Simulation summary

Task: estimate the RPBE//r²SCAN+rVV10 result for the reaction Zn (adatom) + Al (top layer) → Zn (top layer) + Al (adatom) (incorporation of an adatom) on bare AlN(10-10) (1.23 nm² simulation cell) (remark: not checked against measurements).
Answer: incorporation energy (negative if favourable) 1.66 eV

Task: estimate the transition-state theory on r²SCAN+rVV10 result for triethylaluminium adsorbed on a full inhibitor layer of aniline (bound by aniline → C6H6N* + ½ H2; 2.6 per nm²), less one molecule per cell, on clean molybdenum (110) surface (1.54 nm² periodic slab model) (remark: not checked against measurements; with estimated vibrations).
Answer: activation energy of non-dissociative desorption at 250 °C (Arrhenius) 2.29 eV, base-10 logarithm of the Arrhenius A factor for non-dissociative desorption in s⁻¹ at 250 °C 19.9, log10 of the rate constant for non-dissociative desorption in s⁻¹ at 150 °C -7.4, log10 of the rate constant for non-dissociative desorption in s⁻¹ at 250 °C -2.2 and log10 of the rate constant for non-dissociative desorption in s⁻¹ at 350 °C 1.3

Q: What does rev-vdW-DF2 give for the iridium complex Ir(cyclo-CCHCHCHCH)(C2H4)2 adsorbed on the (211) face of Ir (remark: this method missed its lab check)?
A: The formation energy (reference species: Ir(s), CH4(g), H2(g)) is 5.91 eV.

Q: What does r²SCAN+rVV10 give for vanadium on W's site beside O on Se's site in free-standing monolayer 2H-WSe2?
A: The ground-state charge for electron chemical potential at midgap is -1 e.

Q: What does r²SCAN+rVV10 give for SiH4 adsorbed on amorphous Al2O3 with 7.2 F per nm² (molecular adsorption, coverage 0.90 nm⁻²) (remark: not checked against measurements; one small patch, and a learned potential made the glass; the surface is metastable, as it has a lower form)?
A: The energy of adsorption, negative when adsorption is favorable is -0.45 eV.

Q: What does HSE06 give for interstitial O in amorphous In-Ga oxide (In:Ga = 2:1) (at a site where it rests at charge 0 as a peroxide ion, with O bonded to Ga at 2.03 Å, In at 2.17 Å, In at 2.58 Å, and O bonded to Ga at 2.13 Å, In at 2.23 Å) (remark: a learned potential made the glass; not checked against measurements, and a related check on crystals missed; the RPA puts such levels lower in energy; one site in one model)?
A: The (0/2-) defect level below the bottom of the conduction band is 0.46 eV.

Q: What does LDA on r²SCAN+rVV10 geometries give for an unsupported 6-cation-layer ZrO2 (100) slab cleaved from the monoclinic P21/c phase (H2O coverage of 2 per 28 Å² on each side) (remark: not checked against measurements; sensitive to the arrangement of H)?
A: The magnitude of the vacuum potential step across the slab is 0.00 eV.

Task: estimate the r²SCAN+rVV10 result for the etch step (*NH)(*O)2SiF + HF(g) → (*O)2SiF2···*NH2 (HF adding across the Si-N back bond; NH in place of one of the site's O neighbours) on α-cristobalite SiO2(101) with 4.9 single Si-OH groups per nm² (in-plane supercell area: 1.63 nm2).
Answer: r(Si–F) for the newly formed bond, product 1.61 Å and r(N–H) for the newly formed bond, product 1.02 Å

Task: estimate the DD-r²SCAN result for a Lu substitutional on Hf (Lu_Hf) in polar orthorhombic hafnium oxide [Pca2_1] (total magnetic moment 1 μB for q = 0 and 0 μB for q = -1) (remark: the same atoms are lower as another defect; such values missed their lab check).
Answer: ħΩ (charge 0, 0/-1 configuration coordinate) 26 meV, reorganisation energy λ for q = -1, starting at the q = 0 equilibrium geometry 1.34 eV, Huang–Rhys factor on the q = -1 potential energy surface, starting from the q = 0 structure 41, ħΩ (charge -1, 0/-1 configuration coordinate) 28 meV and photoluminescence linewidth at 0 K for recombination of a conduction-band electron with the defect in charge state 0 0.55 eV

Q: What does rev-vdW-DF2 give for Mo_2 supported on Si(100)(2×1)-Cl, two Cl per dimer (one on each dimer atom) (most stable isomer identified, with any surface reaction) (remark: the same calculation in r2SCAN+rVV10 missed its lab check; an atom lies within the surface; may include a change of the surface itself; includes the cost of raising sunken adatoms to the surface; it reacts with the surface, and a lower structure may well be missing)?
A: The island binding energy per atom with respect to well-separated adatoms (> 0 if bound) is 1.03 eV.

Q: What does transition-state theory on r²SCAN+rVV10 give for dicarbonyl(cyclopentadienyl)cobalt adsorbed on a full inhibitor layer of bis(dimethylamino)dimethylsilane (bound by SiMe2(NMe2)2 → SiC6H17N2* + ½ H2; 1.9 per nm²), less one molecule per cell, on bare Ru(0001) (1.57 nm² cell) (remark: not checked against measurements; with estimated vibrations)?
A: The activation energy of non-dissociative desorption at 250 °C (Arrhenius) is 3.45 eV, the base-10 logarithm of the Arrhenius A factor for non-dissociative desorption in s⁻¹ at 250 °C is 18.6, the log10 of the rate constant for non-dissociative desorption in s⁻¹ at 150 °C is -22.5, the log10 of the rate constant for non-dissociative desorption in s⁻¹ at 250 °C is -14.6 and the log10 of the rate constant for non-dissociative desorption in s⁻¹ at 350 °C is -9.3.

Task: estimate the transition-state theory on CCSD(T)//PBE0-D3(BJ) result for the gas-phase reaction Pt(MeCp)Me3 + HF → PtMe3F + MeCpH (remark: not checked against measurements; the saddle lies below the separated products; the barrier from the reactants' complex may be much higher).
Answer: log10(k_obs/s⁻¹) under pseudo-first-order conditions, 100 Pa co-reactant, 200 °C -6.1, log10(k_obs/s⁻¹) under pseudo-first-order conditions, 100 Pa co-reactant, 300 °C -4.6 and log10(k_obs/s⁻¹) under pseudo-first-order conditions, 100 Pa co-reactant, 400 °C -3.5

Task: estimate the r²SCAN+rVV10 result for La-substituted wurtzite Al0.67Sc0.33N (4.17% cation-site substitution) (no applied stress, one SQS realization with cell contents Al30Sc16La2N48) (remark: this method missed its lab check).
Answer: thickness-mode electromechanical coupling coefficient kt² 18.9 %

Q: What does ωB97M-V//ωB97X-D3(BJ) give for Cl⁻ production by DEA to gas-phase YCl2 with YCl as the neutral fragment (remark: not checked against measurements)?
A: The thermodynamic threshold energy at 0 K is 1.28 eV.

Task: estimate the r2SCAN result for an In atom (bonded to 5 O; 2.32 Å from the defect) at an O vacancy (charge +2; the missing O was bonded to 4 In; nearest metals In at 2.0 Å, In at 2.2 Å, In at 2.3 Å, In at 3.0 Å and Ga at 3.2 Å) in amorphous In-Ga mixed oxide with a molar In-to-Ga ratio of 3:1 (remark: such values missed their lab check, which had only other elements; a learned potential made the glass).
Answer: QCC C_Q for In-115 162 MHz and quadrupolar asymmetry parameter ηQ 0.49

Task: estimate the ωB97X-D3(BJ) result for gaseous TaEtCl4⁺ (doublet, cation of: tetrachloro(ethyl)tantalum).
Answer: Ta partial atomic charge (Hirshfeld) 0.70 e, ethyl group Hirshfeld charge q(Et) 0.21 e, Hirshfeld charge on each Cl atom 0.02 e, unpaired spin population on tantalum from Hirshfeld analysis 0.14, Hirshfeld spin density on the ethyl group 0.74 and spin population (Hirshfeld) of each chlorine atom 0.03

Task: estimate the scalar-relativistic Hartree-Fock result for a free pair of neutral gallium and tellurium atoms (zero of energy at infinitely separated atoms, lowest electronic state obtained) (remark: not checked against measurements).
Answer: interaction energy at a separation of 1.4 Å 31.12 eV, interaction energy at a separation of 1.5 Å 20.24 eV, interaction energy at a separation of 1.6 Å 12.84 eV, interaction energy at a separation of 1.8 Å 4.316 eV, interaction energy at a separation of 2 Å 0.501 eV and interaction energy at a separation of 2.2 Å -0.969 eV

Task: estimate the r²SCAN+rVV10 result for In-substituted wurtzite GaN (25% cation-site substitution) (no applied stress, one SQS realization with cell contents Ga36In12N48) (remark: not checked against measurements).
Answer: thickness-mode electromechanical coupling coefficient kt² 2.5 %

Q: What does r2SCAN give for an O atom (neighbours In at 2.09 Å (which has 5 O), In at 2.16 Å (6 O), Zn at 2.33 Å (5 O), In at 2.38 Å (6 O); 2.59 Å from the defect) at interstitial H (charge -1; as H on metal; nearest metals Ga at 1.6 Å, Zn at 2.4 Å, In at 2.7 Å, In at 3.3 Å and In at 3.3 Å) in In-Ga-Zn oxide (amorphous, 2:1:1 metal atomic ratio) (remark: such values missed their lab check; a learned potential made the glass; usually not the lowest form at this charge)?
A: The ¹⁷O quadrupolar coupling constant C_Q is 3.62 MHz and the quadrupolar asymmetry parameter ηQ is 0.56.

Q: What does TASK give for MgCu2 Laves phase (remark: not checked against measurements)?
A: The ρ₀λ product (constant mean free path approximation) is 7.92 ×10⁻¹⁶ Ω m².

Task: estimate the LAK on r²SCAN geometries result for an O atom (bonded to 3 Ga; 2.54 Å from the defect) at an O vacancy holding two H (charge +2; as one H on metal and a hydroxyl; the missing O was bonded to 3 Ga; nearest metals Ga at 1.8 Å, Ga at 1.9 Å, Ga at 2.2 Å, Ga at 2.8 Å and Ga at 2.9 Å) in Ga2O3 (amorphous) (remark: such values missed their lab check; a learned potential made the glass).
Answer: ¹⁷O quadrupolar coupling constant C_Q 6.18 MHz

Q: What does r²SCAN with semicore states give for the 7 In atoms in amorphous In-Ga-Zn oxide (In:Ga:Zn = 1:3:6) (defect-free, quenched sample 2) (remark: such values missed their lab check, which had only other elements; a learned potential made the glass)?
A: The site-averaged absolute value of C_Q for ¹¹⁵In (all In sites) is 209 MHz, the ¹¹⁵In QCC C_Q (mean magnitude over the 3 atoms with an oxygen coordination number of 5) is 219 MHz and the ¹¹⁵In QCC C_Q (mean magnitude over the 4 atoms with an oxygen coordination number of 6) is 202 MHz.

Q: What does DD-PBE0 give for interstitial F in amorphous In-Ga-Zn oxide (In:Ga:Zn = 1:1:2) (at a site where it rests at charge -1 as a fluoride ion, with F bonded to Zn at 2.00 Å, Zn at 2.39 Å, In at 2.49 Å, Fermi level at the conduction band minimum, against ½F2) (remark: a learned potential made the glass; not checked against measurements; one site in one model)?
A: The energy required to form the defect in charge state -1 is -3.46 eV.

Task: estimate the PBEsol ΔSCF on r²SCAN+rVV10 geometries result for a surface Zn atom (bonded to 3 O, and to Cl of the adsorbate; 1.8 Å below the adsorbate-free surface's top heavy atom) beside intact adsorbed SiH2Cl2 on bare a-InGaZnO4 surface (0.86 nm⁻² coverage) (remark: its lab check passed, but had no case like this; one small patch, and a learned potential made the glass; its calibration, in a metal, may not carry over; at best metastable, as a reacted form is lower).
Answer: EB(Zn 2p3/2) (adsorbate-free surface E_vac = 0, calibrated to one experimental line) 1027.67 eV

Q: What does HSE06 give for N on O's site in amorphous Ga-Zn oxide (Ga:Zn = 1:5) (at an O site originally bonded to Ga at 1.82 Å, Zn at 1.94 Å, Zn at 2.07 Å, Zn at 2.11 Å, Fermi level at the conduction band minimum, against ½N2 and ½O2) (remark: a learned potential made the glass; not checked against measurements, and a related check on crystals missed; one site in one model; includes a lasting rearrangement of the glass)?
A: The energy required to form the defect in charge state +1 is 5.50 eV and the energy required to form the defect in charge state -1 is 3.67 eV.

Q: What does HSE06 give for an added Cl atom (bonded to 1 Si at 2.03 Å; 2.7 Å into the amorphous SiO2 from the interface) at a Si dangling bond (backed by three O) with added Cl (charge 0; 2.9 Å into the amorphous SiO2 from the interface) in a stack of SiO2/Si(001) (remark: one small model of the interface)?
A: The net charge on Cl from ground-state IAO population analysis is -0.28 e.

Q: What does PBEsol give for the band of the bend of NH bonded to Hf and Si (one mode per cell) at the reacting site after the step N-H* + Hf(NEtMe)4 → N-Hf(NEtMe)3* + HNEtMe on β-Si3N4(0001) functionalized with NH2 at 6.0/nm² and NH at 6.0/nm² (slab model with a cell area of 1.5 nm²) (remark: not checked against measurements; the product may have lower forms)?
A: The absolute IR intensity A per cell (E-field perpendicular to the surface) is 120 km/mol.

Q: What does ωB97X-D3(BJ) give for gaseous AlMe2(NH3)⁺ (singlet, cation of: amminedimethylaluminium)?
A: The E_ZPE is 3.009 eV.

Task: estimate the HSE06-D3(BJ) on r²SCAN+rVV10 geometries result for a single NH3 molecule on suspended graphene with one H-terminated nanopore (one six-atom ring missing, one H on each of 6 rim atoms) (remark: r2SCAN+rVV10 missed its lab check on the few such cases measured; partly strain, at r2SCAN+rVV10's lattice constant).
Answer: energy of the penetration transition state with respect to the free gas 1.86 eV and diffusion barrier through the sheet, starting from the physisorption site 2.25 eV

Task: estimate the HSE06 on r²SCAN geometries result for an In atom (bonded to 4 O; 3.60 Å from the defect) at interstitial H (charge -1; as H on metal; nearest metals Ga at 1.7 Å, Zn at 2.0 Å, Zn at 2.4 Å, Zn at 2.8 Å and Zn at 3.2 Å) in In-Ga-Zn oxide (amorphous, 2:1:3 metal atomic ratio) (remark: such values missed their lab check, which had only other elements; a learned potential made the glass; usually not the lowest form at this charge; the sign means little, as η is near 1).
Answer: QCC C_Q for In-115 222 MHz

Task: estimate the binary-encounter-Bethe (BEB) theory on Hartree-Fock orbitals with an ωB97M-V threshold result for gaseous PbH2 (name: lead dihydride) (remark: not checked against measurements; too low, as an outer core shell is left out).
Answer: total cross section for ionization by electron impact at 10 eV 0.300 Å², total cross section for ionization by electron impact at 12 eV 1.13 Å², total cross section for ionization by electron impact at 15 eV 2.35 Å², total cross section for ionization by electron impact at 20 eV 3.81 Å², total cross section for ionization by electron impact at 30 eV 5.33 Å² and total cross section for ionization by electron impact at 50 eV 5.86 Å²

Q: What does PBEsol on rescaled r²SCAN geometries give for the Ti-F pair (Ti on Al's site and F off-centre on a vacant Al site) in Al [Fm-3m] (108-site supercell) (remark: the same calculation in r2SCAN missed its lab check on indium's pairs in Cu and Ag; takes r2SCAN's k-mesh correction, which is too large for this functional; may include binding to the vacancy beside F; the interaction reaches far, so further shells and periodic images may matter; may not be converged with the k-mesh)?
A: The Eb of the most stable configuration found (Eb > 0 for attraction) is 0.125 eV.